DFT results

VCuF7 (C2/m) / r2SCAN+U / heat of formation -2.5 eV atom⁻¹
Co4YP3 (P4/mmm) / r2SCAN / heat of formation -0.8 eV atom⁻¹
PtMnLa2O6 (P2_1/c) / r2SCAN+U / heat of formation -2.6 eV atom⁻¹
Mn3NaCs2F12 (C2/m) / PBE / heat of formation -2.6 eV atom⁻¹